According to r²SCAN+rVV10, CsTlPb2Cl6 (Amm2) has an electric field gradient (EFG) V_zz at cesium nuclei of 8.02 ×10²¹ V/m², a Cs-site field-gradient asymmetry parameter of 0.64, a Cs NQCC (absolute value) of 0.665 MHz, a highest pure quadrupole resonance frequency of cesium of 0.136 MHz, an electric field gradient (EFG) V_zz at thallium nuclei of 4.37 ×10²¹ V/m² and a Tl-site field-gradient asymmetry parameter of 0.55.

According to r²SCAN+rVV10, Zr2PS2 (R-3m) has an electric field gradient (EFG) V_zz at zirconium nuclei of -0.31 ×10²¹ V/m², a Zr-site field-gradient asymmetry parameter of 0.00, a Zr NQCC (absolute value) of 1.31 MHz, a highest pure quadrupole resonance frequency of zirconium of 0.394 MHz, an electric field gradient (EFG) V_zz at phosphorus nuclei of -1.36 ×10²¹ V/m² and a P-site field-gradient asymmetry parameter of 0.00.

At the r2SCAN level, BaNi5Ga3 (Cmcm) shows an electric field gradient (EFG) V_zz at barium nuclei of 9.86 ×10²¹ V/m², a Ba-site field-gradient asymmetry parameter of 0.18, a Ba NQCC (absolute value) of 56.3 MHz and a highest pure quadrupole resonance frequency of barium of 28.3 MHz.

At the r²SCAN+rVV10 level, AgGaSe2 (Pmn21) shows an electric field gradient (EFG) V_zz at silver nuclei of 3.06 ×10²¹ V/m², an Ag-site field-gradient asymmetry parameter of 0.54, an electric field gradient (EFG) V_zz at gallium nuclei of -7.47 ×10²¹ V/m², a Ga-site field-gradient asymmetry parameter of 0.10, a Ga NQCC (absolute value) of 30.9 MHz and a highest pure quadrupole resonance frequency of gallium of 15.5 MHz.

According to r2SCAN, Ca2YZn6 (P6/mmm) has an electric field gradient (EFG) V_zz at calcium nuclei of -0.60 ×10²¹ V/m², a Ca-site field-gradient asymmetry parameter of 0.00, a Ca NQCC (absolute value) of 0.591 MHz, a highest pure quadrupole resonance frequency of calcium of 0.127 MHz, an electric field gradient (EFG) V_zz at yttrium nuclei of -3.67 ×10²¹ V/m² and an Y-site field-gradient asymmetry parameter of 0.00.

According to r2SCAN, V6C3N (R3) has an electric field gradient (EFG) V_zz at nitrogen nuclei of 0.48 ×10²¹ V/m², a N-site field-gradient asymmetry parameter of 0.00, a N NQCC (absolute value) of 0.236 MHz and a highest pure quadrupole resonance frequency of nitrogen of 0.177 MHz.

According to r²SCAN+rVV10, Bi3CrSe6 (P2_1/m) has an electric field gradient (EFG) V_zz at chromium nuclei of -1.72 ×10²¹ V/m², a Cr-site field-gradient asymmetry parameter of 0.39, a Cr NQCC (absolute value) of 6.25 MHz and a highest pure quadrupole resonance frequency of chromium of 3.20 MHz.

At the r2SCAN level, Li2RhSi2 (R-3m) shows an electric field gradient (EFG) V_zz at silicon nuclei of 4.16 ×10²¹ V/m² and a Si-site field-gradient asymmetry parameter of 0.00.

At the r2SCAN level, ordered NaBr0.25Cl0.75 (Pm-3m) shows an electric field gradient (EFG) V_zz at bromine nuclei of 0.00 ×10²¹ V/m², an electric field gradient (EFG) V_zz at chlorine nuclei of 0.116 ×10²¹ V/m², a Cl-site field-gradient asymmetry parameter of 0.00, a Cl NQCC (absolute value) of 0.230 MHz and a highest pure quadrupole resonance frequency of chlorine of 0.115 MHz.

At the r2SCAN level, LaRhTe (P6_3/mmc) shows an electric field gradient (EFG) V_zz at lanthanum nuclei of -0.70 ×10²¹ V/m², a La-site field-gradient asymmetry parameter of 0.00, a La NQCC (absolute value) of 3.48 MHz, a highest pure quadrupole resonance frequency of lanthanum of 0.745 MHz, an electric field gradient (EFG) V_zz at rhodium nuclei of 11.8 ×10²¹ V/m² and a Rh-site field-gradient asymmetry parameter of 0.00.

According to r²SCAN+rVV10, ordered Hf0.25Zr0.75Bi (Pmmn) has an electric field gradient (EFG) V_zz at hafnium nuclei of 10.9 ×10²¹ V/m², a Hf-site field-gradient asymmetry parameter of 0.07, a Hf NQCC (absolute value) of 888 MHz and a highest pure quadrupole resonance frequency of hafnium of 190 MHz.

At the r2SCAN level, Nb2NiSi2 (Immm) shows an electric field gradient (EFG) V_zz at niobium nuclei of 3.65 ×10²¹ V/m², a Nb-site field-gradient asymmetry parameter of 0.72, a Nb NQCC (absolute value) of 28.2 MHz, a highest pure quadrupole resonance frequency of niobium of 4.50 MHz, an electric field gradient (EFG) V_zz at nickel nuclei of -3.63 ×10²¹ V/m² and a Ni-site field-gradient asymmetry parameter of 0.32.

At the r²SCAN+rVV10 level, C10H12ClCuNO4 (P-1) shows an electric field gradient (EFG) V_zz at nitrogen nuclei of -7.97 ×10²¹ V/m², a N-site field-gradient asymmetry parameter of 0.23, a N NQCC (absolute value) of 3.94 MHz, a highest pure quadrupole resonance frequency of nitrogen of 3.17 MHz, an electric field gradient (EFG) V_zz at copper nuclei of -16.2 ×10²¹ V/m² and a Cu-site field-gradient asymmetry parameter of 0.02.

According to r²SCAN+rVV10, YZnInTe3 (Pnma) has an electric field gradient (EFG) V_zz at yttrium nuclei of 2.77 ×10²¹ V/m², an Y-site field-gradient asymmetry parameter of 0.47, an electric field gradient (EFG) V_zz at zinc nuclei of -1.82 ×10²¹ V/m², a Zn-site field-gradient asymmetry parameter of 0.72, a Zn NQCC (absolute value) of 5.38 MHz and a highest pure quadrupole resonance frequency of zinc of 1.49 MHz.

At the r²SCAN+U level, Sr3Fe2TiO9 (P4/mmm) shows an electric field gradient (EFG) V_zz at iron nuclei of -2.18 ×10²¹ V/m², a Fe-site field-gradient asymmetry parameter of 0.00, an electric field gradient (EFG) V_zz at titanium nuclei of 2.74 ×10²¹ V/m², a Ti-site field-gradient asymmetry parameter of 0.00, a Ti NQCC (absolute value) of 16.4 MHz and a highest pure quadrupole resonance frequency of titanium of 3.51 MHz.

According to r²SCAN+rVV10, TlCuScSe3 (P2_1/m) has an electric field gradient (EFG) V_zz at scandium nuclei of 0.71 ×10²¹ V/m², a Sc-site field-gradient asymmetry parameter of 0.60, a Sc NQCC (absolute value) of 3.80 MHz and a highest pure quadrupole resonance frequency of scandium of 0.782 MHz.

At the r²SCAN+rVV10 level, Rb2SnI2Cl2 (I4/mmm) shows an electric field gradient (EFG) V_zz at iodine nuclei of 17.4 ×10²¹ V/m², an I-site field-gradient asymmetry parameter of 0.00, an I NQCC (absolute value) of 290 MHz, a highest pure quadrupole resonance frequency of iodine of 86.9 MHz, an electric field gradient (EFG) V_zz at chlorine nuclei of 9.43 ×10²¹ V/m² and a Cl-site field-gradient asymmetry parameter of 0.25.

According to r2SCAN, Sc2ZrNiCu2In3 (Amm2) has an electric field gradient (EFG) V_zz at scandium nuclei of -0.84 ×10²¹ V/m², a Sc-site field-gradient asymmetry parameter of 0.33, a Sc NQCC (absolute value) of 4.48 MHz, a highest pure quadrupole resonance frequency of scandium of 0.949 MHz, an electric field gradient (EFG) V_zz at zirconium nuclei of 2.13 ×10²¹ V/m² and a Zr-site field-gradient asymmetry parameter of 0.43.

According to r2SCAN, Ag5Zn2Al (Pbam) has an electric field gradient (EFG) V_zz at zinc nuclei of 0.48 ×10²¹ V/m², a Zn-site field-gradient asymmetry parameter of 0.48, a Zn NQCC (absolute value) of 1.40 MHz, a highest pure quadrupole resonance frequency of zinc of 0.404 MHz, an electric field gradient (EFG) V_zz at aluminum nuclei of -0.48 ×10²¹ V/m² and an Al-site field-gradient asymmetry parameter of 0.37.

According to r2SCAN, Ca2AuAl (P21/m) has an electric field gradient (EFG) V_zz at aluminum nuclei of 0.44 ×10²¹ V/m², an Al-site field-gradient asymmetry parameter of 0.56, an Al NQCC (absolute value) of 1.56 MHz and a highest pure quadrupole resonance frequency of aluminum of 0.444 MHz.

At the r2SCAN level, MnFe2Rh3 (P4/mmm) shows an electric field gradient (EFG) V_zz at manganese nuclei of -0.03 ×10²¹ V/m², an electric field gradient (EFG) V_zz at iron nuclei of 0.17 ×10²¹ V/m² and a Fe-site field-gradient asymmetry parameter of 0.00.

According to r2SCAN, Y4RhCu2Zn (R-3m) has an electric field gradient (EFG) V_zz at zinc nuclei of -1.36 ×10²¹ V/m², a Zn-site field-gradient asymmetry parameter of 0.00, a Zn NQCC (absolute value) of 4.01 MHz and a highest pure quadrupole resonance frequency of zinc of 1.20 MHz.

According to r2SCAN, MgZr2Pt (P4mm) has an electric field gradient (EFG) V_zz at magnesium nuclei of 0.09 ×10²¹ V/m², a Mg-site field-gradient asymmetry parameter of 0.00, a Mg NQCC (absolute value) of 0.453 MHz and a highest pure quadrupole resonance frequency of magnesium of 0.136 MHz.

At the r2SCAN level, β-HfMo2O8 shows an electric field gradient (EFG) V_zz at hafnium nuclei of 10.1 ×10²¹ V/m², a Hf-site field-gradient asymmetry parameter of 0.35, a Hf NQCC (absolute value) of 819 MHz, a highest pure quadrupole resonance frequency of hafnium of 173 MHz, an electric field gradient (EFG) V_zz at molybdenum nuclei of -15.3 ×10²¹ V/m² and a Mo-site field-gradient asymmetry parameter of 0.68.

At the r2SCAN level, Rb2RaTa2O7 (I4/mmm) shows an electric field gradient (EFG) V_zz at tantalum nuclei of -14.1 ×10²¹ V/m², a Ta-site field-gradient asymmetry parameter of 0.00, a Ta NQCC (absolute value) of 1084 MHz and a highest pure quadrupole resonance frequency of tantalum of 232 MHz.

At the r2SCAN level, TaPd12Cu6 (R-3) shows an electric field gradient (EFG) V_zz at tantalum nuclei of -3.36 ×10²¹ V/m², a Ta-site field-gradient asymmetry parameter of 0.00, a Ta NQCC (absolute value) of 257 MHz, a highest pure quadrupole resonance frequency of tantalum of 55.2 MHz, an electric field gradient (EFG) V_zz at copper nuclei of 0.81 ×10²¹ V/m² and a Cu-site field-gradient asymmetry parameter of 0.63.

At the r2SCAN level, YRuAl3 (Pm-3m) shows an electric field gradient (EFG) V_zz at yttrium nuclei of 9.19 ×10²¹ V/m², an Y-site field-gradient asymmetry parameter of 0.00, an electric field gradient (EFG) V_zz at ruthenium nuclei of 2.66 ×10²¹ V/m², a Ru-site field-gradient asymmetry parameter of 0.00, a Ru NQCC (absolute value) of 29.6 MHz and a highest pure quadrupole resonance frequency of ruthenium of 8.88 MHz.

According to r²SCAN+rVV10, ZrVS4 (C2/m) has an electric field gradient (EFG) V_zz at zirconium nuclei of -3.02 ×10²¹ V/m², a Zr-site field-gradient asymmetry parameter of 0.81, a Zr NQCC (absolute value) of 12.9 MHz, a highest pure quadrupole resonance frequency of zirconium of 3.51 MHz, an electric field gradient (EFG) V_zz at vanadium nuclei of -3.07 ×10²¹ V/m² and a V-site field-gradient asymmetry parameter of 0.25.

At the r2SCAN level, Ti2V3C4 (C2/m) shows an electric field gradient (EFG) V_zz at titanium nuclei of -3.93 ×10²¹ V/m², a Ti-site field-gradient asymmetry parameter of 0.54, a Ti NQCC (absolute value) of 23.5 MHz and a highest pure quadrupole resonance frequency of titanium of 4.87 MHz.

At the r2SCAN level, MnCo4Ga5 (P4/mmm) shows an electric field gradient (EFG) V_zz at manganese nuclei of 2.81 ×10²¹ V/m², a Mn-site field-gradient asymmetry parameter of 0.00, a Mn NQCC (absolute value) of 22.4 MHz and a highest pure quadrupole resonance frequency of manganese of 6.72 MHz.

At the r²SCAN+rVV10 level, Ba2CuZrTe5 (Cmc21) shows an electric field gradient (EFG) V_zz at copper nuclei of 0.67 ×10²¹ V/m², a Cu-site field-gradient asymmetry parameter of 0.76, a Cu NQCC (absolute value) of 3.58 MHz, a highest pure quadrupole resonance frequency of copper of 1.96 MHz, an electric field gradient (EFG) V_zz at zirconium nuclei of -5.23 ×10²¹ V/m² and a Zr-site field-gradient asymmetry parameter of 0.07.

At the r²SCAN+rVV10 level, PuCBr (C2/m) shows an electric field gradient (EFG) V_zz at carbon nuclei of -4.16 ×10²¹ V/m², a C-site field-gradient asymmetry parameter of 0.15, an electric field gradient (EFG) V_zz at bromine nuclei of -2.31 ×10²¹ V/m², a Br-site field-gradient asymmetry parameter of 0.79, a Br NQCC (absolute value) of 17.2 MHz and a highest pure quadrupole resonance frequency of bromine of 9.45 MHz.